With harmonic transition-state theory on rev-vdW-DF2, we obtain for the reaction CH2NH2* → CHNH2* + H* on Ru/Si-terminated CsCl-type RuSi(110) (remark: this method missed its lab check on barriers) a log10 of the forward rate constant in s⁻¹ (200 °C) of 5.8, a log10 of the forward rate constant in s⁻¹ (300 °C) of 7.0, a log10 of the forward rate constant in s⁻¹ (400 °C) of 7.8 and a log10 of the backward rate constant in s⁻¹ (300 °C, per site at unit coverages) of 7.4.

With harmonic transition-state theory on rev-vdW-DF2, we obtain for Al(CH3)F(a) → AlF(a) + CH3(a) on the molybdenum (321) surface (remark: this method missed its lab check on barriers) a log10 of the forward rate constant in s⁻¹ (200 °C) of 12.1, a log10 of the forward rate constant in s⁻¹ (300 °C) of 12.2, a log10 of the forward rate constant in s⁻¹ (400 °C) of 12.2 and a log10 of the backward rate constant in s⁻¹ (300 °C, per site at unit coverages) of 6.7.

With harmonic transition-state theory on r²SCAN+rVV10//rev-vdW-DF2, we obtain for the reaction CH3C(CH2)CH2* → tmm* + H* on Al-terminated RuAl(100) (tmm: trimethylenemethane) (remark: the same calculation in rev-vdW-DF2 missed its lab check on barriers) a log10 of the forward rate constant in s⁻¹ (200 °C) of 3.7, a log10 of the forward rate constant in s⁻¹ (300 °C) of 5.2, a log10 of the forward rate constant in s⁻¹ (400 °C) of 6.3 and a log10 of the backward rate constant in s⁻¹ (300 °C, per site at unit coverages) of 6.2.

Calculations on the reaction BO* → B* + O* on Al-terminated γ-TiAl(110) with harmonic transition-state theory on RPBE//rev-vdW-DF2 yield a log10 of the forward rate constant in s⁻¹ (200 °C) of 0.6, a log10 of the forward rate constant in s⁻¹ (300 °C) of 2.7, a log10 of the forward rate constant in s⁻¹ (400 °C) of 4.1 and a log10 of the backward rate constant in s⁻¹ (300 °C, per site at unit coverages) of 3.3.

Calculations on the elementary step CHNH* + * → HCN* + H* on TaSi2(10-12) with Si termination with harmonic transition-state theory on RPBE//rev-vdW-DF2 (remark: the surface itself rearranges) yield a log10 of the forward rate constant in s⁻¹ (200 °C) of 3.1, a log10 of the forward rate constant in s⁻¹ (300 °C) of 4.9, a log10 of the forward rate constant in s⁻¹ (400 °C) of 6.2 and a log10 of the backward rate constant in s⁻¹ (300 °C, per site at unit coverages) of 4.0.

With harmonic transition-state theory on optB88-vdW//rev-vdW-DF2, we obtain for the reaction Sc(acac)* → Sc(CH3C(O)CHC(CH2)O)* + H* on Sc/Si-terminated ScSi(010) (axes c < a < b) (acac: acetylacetonate) (remark: the same calculation in rev-vdW-DF2 missed its lab check on barriers; the program warned about an electronic state; the barrier may be too low, as DFT didn't follow the whole path) a log10 of the forward rate constant in s⁻¹ (200 °C) of 5.4, a log10 of the forward rate constant in s⁻¹ (300 °C) of 6.6, a log10 of the forward rate constant in s⁻¹ (400 °C) of 7.5 and a log10 of the backward rate constant in s⁻¹ (300 °C, per site at unit coverages) of 6.8.

With harmonic transition-state theory on optB88-vdW//rev-vdW-DF2, we obtain for the reaction SiICH2CHCH2* → CH2CHCH2* + SiI* on Ni/Si-terminated NiSi(111) (remark: the same calculation in rev-vdW-DF2 missed its lab check on barriers; the surface itself rearranges) a log10 of the forward rate constant in s⁻¹ (200 °C) of 4.2, a log10 of the forward rate constant in s⁻¹ (300 °C) of 5.9 and a log10 of the forward rate constant in s⁻¹ (400 °C) of 7.2.

Calculations on *CH3C(C)CHC(CH3)CH2O + *O → *CH3C(C)CHC(CH3)CHO + *OH on Ru(10-11) with harmonic transition-state theory on optB88-vdW//rev-vdW-DF2 (remark: the same calculation in rev-vdW-DF2 missed its lab check on barriers) yield a log10 of the forward rate constant in s⁻¹ (200 °C, per site at unit coverages) of -0.9, a log10 of the forward rate constant in s⁻¹ (300 °C, per site at unit coverages) of 1.7, a log10 of the forward rate constant in s⁻¹ (400 °C, per site at unit coverages) of 3.5 and a log10 of the backward rate constant in s⁻¹ (300 °C, per site at unit coverages) of -0.4.

Calculations on the reaction HI* → H* + I* on Si-terminated PtSi(011) (axes b < a < c) with harmonic transition-state theory on optB88-vdW//rev-vdW-DF2 (remark: the same calculation in rev-vdW-DF2 missed its lab check on barriers; the saddle is mainly another motion than the bond's breaking) yield a log10 of the forward rate constant in s⁻¹ (200 °C) of 11.8, a log10 of the forward rate constant in s⁻¹ (300 °C) of 11.8, a log10 of the forward rate constant in s⁻¹ (400 °C) of 11.7, a log10 of the backward rate constant in s⁻¹ (300 °C, per site at unit coverages) of -3.8 and a log10 of the reaction probability per collision from the gas (300 °C) of -0.2.

Calculations on H–N bond scission of NH* to H* + N* over Ir(211) with harmonic transition-state theory on optB88-vdW//rev-vdW-DF2 (remark: the same calculation in rev-vdW-DF2 missed its lab check on barriers) yield a log10 of the forward rate constant in s⁻¹ (200 °C) of 1.5, a log10 of the forward rate constant in s⁻¹ (300 °C) of 3.5, a log10 of the forward rate constant in s⁻¹ (400 °C) of 4.9 and a log10 of the backward rate constant in s⁻¹ (300 °C, per site at unit coverages) of 1.8.

Calculations on the elementary step CH3CH2CH2* + * → CH3CHCH2* + H* on NiSi2(111) with Si termination with harmonic transition-state theory on optB88-vdW//rev-vdW-DF2 (remark: the same calculation in rev-vdW-DF2 missed its lab check on barriers) yield a log10 of the forward rate constant in s⁻¹ (200 °C) of -2.1, a log10 of the forward rate constant in s⁻¹ (300 °C) of 0.5, a log10 of the forward rate constant in s⁻¹ (400 °C) of 2.4 and a log10 of the backward rate constant in s⁻¹ (300 °C, per site at unit coverages) of 4.9.

Calculations on *CH3C + *O → *CH2C + *OH on Cu(111) with harmonic transition-state theory on optB88-vdW//rev-vdW-DF2 (remark: the same calculation in rev-vdW-DF2 missed its lab check on barriers) yield a log10 of the forward rate constant in s⁻¹ (200 °C, per site at unit coverages) of 4.6, a log10 of the forward rate constant in s⁻¹ (300 °C, per site at unit coverages) of 6.0, a log10 of the forward rate constant in s⁻¹ (400 °C, per site at unit coverages) of 6.9 and a log10 of the backward rate constant in s⁻¹ (300 °C, per site at unit coverages) of 3.1.